Computed values

According to HSE06, Zr2CuAs4 in P-4m2 has a single-crystal elastic constant C33 of 135.7 GPa, a single-crystal elastic constant C44 of 66.31 GPa, a ν_VRH of 0.261, a longitudinal wave velocity of the polycrystalline aggregate of 5.314 km s⁻¹, a transverse elastic wave velocity in the polycrystal of 3.021 km s⁻¹ and a Debye temperature derived from elastic moduli of 378.5 K. At the PET-OMAD-S (machine-learned potential) level, Ti3Mn in Immm (at 6 GPa) shows a lowest Γ-point phonon frequency excluding acoustic modes (imaginary reported as negative) of 168.4 cm^-1.